Simulation summary

When B2 Cu1 Ir2 Sc1 (Cmmm, No. 65) is calculated with PBEsol, the θD^el is 439.7 K.
We ran r2SCAN+rVV10 on Ca2 Ga1 Ru2 Si1 (P4mm, No. 99) and found that its density of states N(E) averaged over approximately EF ± 0.4 eV is 0.540 states/eV per atom.
When Bi2 S3 Sb2 Te3 (R-3m, No. 166) is calculated with r2SCAN+D3(BJ), the cell volume per atom is 29.2 Å³ per atom.
When Ba4 Ni1 Zn1 (P4/mmm, No. 123) is calculated with HSE06, the ΔEf is 0.02 eV atom⁻¹.
When Cd1 Se2 Sn1 (P-4m2, No. 115) is calculated with HSE06, the computed lowest direct band-gap energy E_dir is 1.044 eV.
We ran LDA on Al2 As1 B2 P3 (P3m1, No. 156) and found that its ΔEf is -0.18 eV atom⁻¹.
We ran PBEsol on Ag2 Pt1 (Cmcm, No. 63) and found that its density of states N(E) averaged over approximately EF ± 0.2 eV is 0.307 states/eV per atom, its isotropically averaged Drude plasma energy is 5.339 eV and its product of resistivity and electron mean free path, averaged over directions is 14.50 10⁻¹⁶ Ω m².
When Ge2 Hf1 Sb2 Zr1 (Imma, No. 74) is calculated with r2SCAN+SOC, the computed electronic band gap is 0.00 eV.
We ran LDA on Au2 In1 (Fd-3m, No. 227) and found that its cell volume per atom is 19.5 Å³ per atom.
We ran LDA on C6 La1 Rh3 Y2 (C2, No. 5) (remark: doubtful: it includes the strain energy of another functional's geometry) and found that its ΔEf is -0.33 eV atom⁻¹.
When Cl4 Cs2 F2 Se1 (I4/mmm, No. 139) is calculated with WC, the ΔEf is -1.58 eV atom⁻¹.
We ran r2SCAN+D3(BJ) on BaMg2O3 (Immm) and found that its εs is 14.6.
We ran r2SCAN on O4 Si1 Sn1 (I-4, No. 82) and found that its wavenumber of the lowest-lying optical phonon at the Brillouin zone centre (negative if imaginary) is 121.7 cm⁻¹.
We ran PET-MAD-S 1.6 (machine-learned potential) on Al1 Ga1 N2 (P2/m, No. 10) and found that its cell volume per atom is 8.8 Å³ per atom.
We ran PBEsol on C2 Sc3 Te2 Y1 (P3m1, No. 156) and found that its electrical resistivity at 300 K is 47.1 uOhm cm.
When S1 Se1 Sn1 Zn1 (R-3m, No. 166) is calculated with LDA (remark: doubtful: it includes the strain energy of another functional's geometry), the ΔEf is -0.42 eV atom⁻¹.